With r²SCAN+DMFT at 600 K, we obtain for ZrTa3N6 in P21/m (double counting: following, bands: r2scan, kelvin: 600) a magnetic ions' share of the states at the poorer edge of the gap by DMFT, taken as 0 if there is no gap or a wide band sets it of 0.00 %.

Calculations on the (100) surface of α-manganese monoselenide with r2SCAN yield a surface energy of 0.36 J/m².

Calculations on TaV5C3 in C2/m, no. 12 with r2SCAN yield a net magnetic moment of 0.00 μB per atom.

With r2SCAN, we obtain for LiSr3RuO6 in R-3c, no. 167 a volume of 13.5 Å³ per atom.

Calculations on potassium metaaluminate (KAlO2) in Fd-3m, no. 227 with AFQMC on cohesion (with the RPA's size correction) yield a cohesive energy by AFQMC of 5.26 eV per atom and a share of the cohesive energy that comes from correlation of 30.7 %.

With r2SCAN, we obtain for Ti3Te4 in P63/m, no. 176 a bulk modulus of 32 GPa.

With HSE06, we obtain for CsYMnSe3 in Cmcm, no. 63 a calculated least direct gap of 3.07 eV.

Calculations on hexagonal cobaltous oxide with r²SCAN+U yield a lead of the best altermagnetic order over the best other of -34.0 meV per magnetic atom.

With r²SCAN+U, we obtain for CoAs2O6 in P-31m, no. 162 a volume of 9.9 Å³ per atom.

With r2SCAN, we obtain for CuNbO3F in P-1 a formation energy of -2.26 eV per atom.

Calculations on RbLiPbO3 in P21/m, no. 11 with DD-r²SCANH with spin-orbit coupling yield an excess of the least direct gap over the band gap by DD-r2SCANH of 0.17 eV.

Calculations on WMn in Pm-3m, no. 221 with r2SCAN yield a bulk modulus of 205 GPa.